- Rb₂NaMoCl₆ (Fm-3m): r²SCAN+U+rVV10 enthalpy of formation -1.90 eV per atom
- RbHIF₇ (P-1): r²SCAN enthalpy of formation -2.01 eV per atom
- La₂PdGa (Amm2): r²SCAN enthalpy of formation -0.71 eV per atom
- Ti₁₂AgIn₃ (P4/mmm): r²SCAN enthalpy of formation -0.12 eV per atom
- Y₂Zr₄In₃N₃ (C2/c): r²SCAN enthalpy of formation -1.24 eV per atom
- Ca2Pt4AuGe3 (P-4m2): r²SCAN enthalpy of formation -0.75 eV per atom
- MnPd₉Sb₂ (P4/mmm): r²SCAN enthalpy of formation -0.39 eV per atom
- Sr2CrSbO6 (Fm-3m): r²SCAN+U enthalpy of formation -2.61 eV per atom
- CaTe2 (Pa-3): r²SCAN+rVV10 enthalpy of formation -1.20 eV per atom
- CuGa₄Al (I4/mcm): r²SCAN enthalpy of formation 0.00 eV per atom
- YHS (P-6m2): r²SCAN enthalpy of formation -1.78 eV per atom
- La7GeN5 (Cmcm): r²SCAN enthalpy of formation -1.35 eV per atom
- RbCu₂SbBr₆ (R-3): r²SCAN+rVV10 enthalpy of formation -0.74 eV per atom
- Y3PdTe2 (C2/m): r²SCAN+rVV10 enthalpy of formation -1.31 eV per atom
- manganese uranate (Cmmm): r²SCAN+U enthalpy of formation -2.85 eV per atom
- Fe₃Ge (Fm-3m): r²SCAN enthalpy of formation -0.01 eV per atom